compound  case  theory  remark  result
a-HfO2 on a-Al2O3  Hf atom (bonded to 5 O at 2.02 to 2.46 Å and 1 Hf at 3.43 Å; 1.7 Å from the defect's centre; 4.4 Å into the amorphous HfO2 from the interface) at an O vacancy (charge 0; 3.1 Å into the amorphous HfO2 from the interface) in a stack  HSE06 ΔSCF  atoms' shifts narrowly missed their lab check; one small model of the interface; the frozen core made Hf's shifts 21% too large in test molecules  change in the same atom's Hf 4f binding energy on introducing the defect -0.42 eV
gas-phase electron-impact dissociative ionization PF2Br + e⁻ → F⁺ + PFBr + 2e⁻  -  ωB97M-V//ωB97X-D3(BJ)  not checked against measurements  thermochemical onset at 0 K 22.73 eV
C–V pair (neutral atoms, isolated)  lowest electronic state found, spin-unrestricted  scalar-relativistic r2SCAN  -  2M_S at R = 0.8 Å 3; 2M_S at R = 0.9 Å 3; 2M_S at R = 1 Å 1; 2M_S at R = 1.1 Å 1; 2M_S at R = 1.2 Å 1; 2M_S at R = 1.3 Å 1
low-density a-InGaZnO4 (ρ = 5.53 g/cm³)  O atom (bonded to 2 Ga and 1 Zn; 2.84 Å from the defect) at an O vacancy (charge +2; the missing O was bonded to 2 In and 1 Ga; nearest metals In at 2.1 Å, In at 2.5 Å, Ga at 2.6 Å, Ga at 3.2 Å and Zn at 3.6 Å)  DFT (r2SCAN)  not checked against measurements; a learned potential made the glass; includes a lasting rearrangement of the glass; without the cell's charged background, about 0.2 eV higher per unit of positive charge; with the core hole its sign may differ  O 1s binding energy shift without final-state effects, relative to the O average in the defect-free film 0.08 eV; initial-state contribution to the O 1s binding energy shift, referenced to the same atom with no defect present 0.33 eV